Compound & expt. & Functional & a-axis lattice constant [angstrom] & Lattice parameter c [angstrom] & Density ρ [g cm⁻³] & Nearest-neighbor distance averaged over all atoms [angstrom] & Shortest bond length from Al to its first coordination sphere [angstrom] & Maximum distance from Al to its first-shell neighbors [angstrom] \\
\hline
α-alane (AlH3) & a = 4.449, c = 11.804 Å (α), density 1.477 g/cm³ (α) & DFT-PBEsol & 4.334 & 11.77 & 1.562 & 1.724 & 1.724 & 1.724 \\